DFT results

| Crystal | Symmetry | Case | Theory | Remark | Lowest stable charge state [e] |
|---|---|---|---|---|---|
| monoclinic ZrO$_{2}$ | P2$_{1}$/c, No. 14 | point defect F$_\text{i}$ | r2SCAN with HSE06 band edges | a lower state may be missing; a further charge may be stable | -1 |